Computed values

* Ga6AlN7 (Cm), neutral Ga vacancy (site 3 of 6), 28-atom cell, from the pure elements: LDA (remark: doubtful: it includes the strain energy of another functional's geometry) formation energy 7.7 eV
* La2Rh3GaSi4 (P-4m2, no. 115), point defect Va_Rh[0] (5-fold site), 30 atoms per supercell, pure elements as reference: PET-OMAD-S (machine-learned potential) formation energy 2.1 eV
* Mg3CdZn3O7 (Cm, no. 8), point defect Va_Mg[0] (site 3 of 3), 28 atoms per supercell, pure elements as reference: r²SCAN formation energy 8.6 eV
* Sc5Bi4Te (I4/m), neutral Bi vacancy, 30-atom cell, from the pure elements: HSE06 (remark: doubtful: it includes the strain energy of another functional's geometry) formation energy 3.3 eV
* Nb3V2N5 (P-6m2, no. 187), point defect Va_V[0], 40 atoms per supercell, pure elements as reference: mBEEF (remark: doubtful: it includes the strain energy of another functional's geometry) formation energy 3.9 eV
* Sc3PtC (Imma, no. 74), point defect Va_Sc[0] (15-fold site), 30 atoms per supercell, pure elements as reference: r²SCAN formation energy 3.5 eV
* AgMnTiS4 (Imma, no. 74), point defect S_Ag[0], 28 atoms per supercell, pure elements as reference: SevenNet-0 (machine-learned potential) formation energy 1.0 eV
* RuCoAl2 (Pmm2, no. 25), point defect Ru_Co[0] (next to 8 Al, 4 Co and 2 Ru), 24 atoms per supercell, pure elements as reference: r²SCAN formation energy -0.4 eV
* Li9NS3 (Pm-3m, no. 221), point defect N_S[0], 52 atoms per supercell, pure elements as reference: HSE06 formation energy 5.1 eV
* Y2Ni4Ge3Si (P-4m2), neutral Ge-on-Ni antisite (site 1 of 3), 30-atom cell, from the pure elements: HSE06 (remark: doubtful: it includes the strain energy of another functional's geometry) formation energy 0.6 eV
* Sc6As2Te3Se (C2/m), neutral Sc vacancy (next to 2 As, 1 Se and 3 Te), 36-atom cell, from the pure elements: LDA (remark: doubtful: it includes the strain energy of another functional's geometry) formation energy 2.1 eV
* Cd4Zn3S6Se (R3m), neutral Cd vacancy (site 1 of 4), 42-atom cell, from the pure elements: GAM (remark: doubtful: it includes the strain energy of another functional's geometry) formation energy 3.4 eV
* Ca2Ir2GeSi (P4mm, no. 99), point defect Va_Ir[0], 24 atoms per supercell, pure elements as reference: TM (remark: doubtful: it includes the strain energy of another functional's geometry) formation energy 2.1 eV
* YAlGe2O7 (C2, no. 5), point defect Ge_i[0], 33 atoms per supercell, pure elements as reference: r²SCAN formation energy 4.3 eV
* Ca6Pd5Ag (Cmmm, no. 65), point defect Va_Ca[0] (next to 2 Ag, 6 Ca and 6 Pd), 36 atoms per supercell, pure elements as reference: PET-OMat-S (machine-learned potential) formation energy 1.6 eV
* In4Ga2P3As3 (P-4m2, no. 115), point defect As_In[0] (site 1 of 2), 24 atoms per supercell, pure elements as reference: HSE06 (remark: doubtful: it includes the strain energy of another functional's geometry) formation energy 2.2 eV